We ran DFT (PBEsol) on orthorhombic PtPdGe2 [No. 31] and found that its volume per atom is 16.0 A^3/atom.
When monoclinic K4Na2Al2As3P [No. 8] is calculated with PET-OMat-S (machine-learned potential), the ΔEf is -0.57 eV/atom.